According to r2SCAN+SOC, LaY2NO2 in P-3m1 (on the lattice of LaSc2NO2) (remark: doubtful: the average over energy may be far from the value at the Fermi level itself, and can even change the other way) has a density of states within about 0.2 eV of the Fermi energy of 0.212 states/eV per atom.